DFT results

Formula  Symmetry  Case  Functional  Remark  Critical defect density nc for a 10% loss of lattice thermal conductivity (LTC) at 300 K [cm⁻³]  Critical defect density nc for a 50% loss of lattice thermal conductivity (LTC) at 300 K [cm⁻³]
alpha-Al2O3  R-3c  point defect Fe_i, defects with charge +1 and 3 unpaired electrons, no phonon scattering by free carriers, mean over crystal directions  HSE06 (partly with r2SCAN force constants) + T-matrix and Boltzmann transport  the same calculation in r2SCAN missed its lab check on dopants that give free carriers; the defect's scattering is probably a little low; leaves out scattering by the defect's spin or reorientation  2.3e+19  3.6e+20
4H-SiC  -  point defect Er_Si, 4H, site Si_k, q = +1, 2S = 2, no phonon-carrier scattering, directional avg.  r2SCAN + T-matrix and Boltzmann transport  this method missed its lab check on dopants that give free carriers; the defect's scattering is probably a little low; leaves out scattering by the defect's spin or reorientation; rough, as its electronic state depends on the k-points; sensitive to a small gap between the defect's levels  1.4e+18  2.9e+19